Computed values

crystal; space group; functional; result
V2Cu; Immm; r2SCAN; "density ρ 6.95 g/cm3; formation energy with respect to competing phases 141 meV atom⁻¹; cohesive energy Ec 4.27 eV/atom; D(EF) 0.69 per eV per atom"
hexagonal TiCrC₂; #194; r2SCAN; "density ρ 5.65 g/cm3; formation energy with respect to competing phases 60 meV atom⁻¹; cohesive energy Ec 6.27 eV/atom; D(EF) 0.08 per eV per atom"
orthorhombic HgSnS₃; #20; r2SCAN; "density ρ 5.05 g/cm3; formation energy with respect to competing phases 59 meV atom⁻¹; cohesive energy Ec 2.85 eV/atom"
Zr3Al2N; P4132; r2SCAN; "density ρ 5.64 g/cm3; formation energy with respect to competing phases 55 meV atom⁻¹; cohesive energy Ec 5.81 eV/atom; D(EF) 0.45 per eV per atom"